DFT results

r²SCAN+rVV10 predicts that LaYIn₂Se₄ in P2/m has an rms vibrational amplitude of lanthanum along a single axis at T = 0 K of 0.038 angstrom, an rms vibrational amplitude of yttrium along a single axis at T = 0 K of 0.041 angstrom, an rms vibrational amplitude of indium along a single axis at T = 0 K of 0.057 angstrom and an rms vibrational amplitude of selenium along a single axis at T = 0 K of 0.046 angstrom.

DFT-r2SCAN gives ZnSc₂GeO₆ in R3 (remark: without LO-TO splitting) a highest Γ-point phonon frequency of 671 cm-1.

DFT-r2SCAN gives Sm₄O₄Se₃ in Amm2 an elastic constant C11 of 181 GPa, an elastic constant C12 of 51.7 GPa, an elastic constant C13 of 50.4 GPa, an elastic constant C22 of 195 GPa, an elastic constant C23 of 62.7 GPa and an elastic constant C33 of 137 GPa.

r²SCAN and r²SCAN+rVV10 predicts that ordered Mg₀.₅Cd₀.₅Te in Pmc2₁ (remark: signs depend on the cell's orientation) has a clamped-ion electro-optic coefficient r33 of 3.32 pm/V, a clamped-ion electro-optic coefficient r23 of -1.51 pm/V, a clamped-ion electro-optic coefficient r51 of -1.42 pm/V, a clamped-ion electro-optic coefficient r13 of -1.43 pm/V and a clamped-ion electro-optic coefficient r42 of -1.48 pm/V.